According to DFT (r2SCAN), a H interstitial defect in orthorhombic InGaN2 (No. 26) has an excess volume of the cell with one added H atom over the pristine cell of 12.3 Å3 and a total magnetic moment of the cell with one extra H atom relative to the pristine cell of 0.00 Bohr magnetons.